Task: estimate the optB86b-vdW on r2SCAN geometries result for Os replacing Ta (Os(Ta)) in Ta5N6 (P63/mcm, hexagonal) (most favorable crystallographically distinct site) (remark: not checked against measurements).
Answer: solution energy (against bulk Os and bulk Ta) 3.81 eV